Calculated properties

r2SCAN predicts that CsCl-type AlGd (Pm-3m) has a bulk modulus B of 62 GPa.
r2SCAN gives AuBiPd2 (Fm-3m) a bulk modulus B of 133 GPa.
PBE gives ordered Zr0.2Ti0.8N (C2/m) a bulk modulus B of 261 GPa.
PBE gives B2CrSi2 (Pnnm) a bulk modulus B of 179 GPa.